Calculated properties

According to SevenNet-0 (machine-learned potential), CoPdSi₂ (cobalt palladium silicide) (No. 4) has a lowest Γ-point phonon frequency excluding acoustic modes (imaginary reported as negative) of 93.20 cm-1.

According to PBE, Li₂Cd₂NAs (No. 160) has a cell volume per atom of 17.2 A^3/atom.

According to PBE, CdInAlO₄ (cadmium indium aluminum oxide) (No. 74) has a maximum first-shell O–neighbour separation r_max of 2.223 Å.

At the r2SCAN level, LuVS₄ (lutetium vanadium sulfide) (No. 141) (under uniaxial strain of -3% in the [110] direction) shows a harmonic average of the effective mass of holes over crystal directions of 1.231 m0, an E_strained − E_unstrained of 1.978 meV atom⁻¹ and a uniaxial stress σ (positive in tension) of -0.857 GPa.

According to PBEsol, In₃AlN₄ (indium aluminum nitride) (No. 156) has a K0 of 149 GPa.

At the PET-MAD-S 1.6 (machine-learned potential) level, Ga3NAs2 (Imm2) shows a K0 of 87 GPa.

According to PBE, cubic perovskite RbMnF₃ has a cell volume per atom of 15.9 A^3/atom.

According to PBE, Mn₂STe (No. 166) (under uniaxial strain of +2.4% in the [0001] direction) has a mean carrier speed at the Fermi energy of 2.116 10⁵ m/s and a maximum spin magnetic moment on a single atom of 3.670 Bohr magnetons.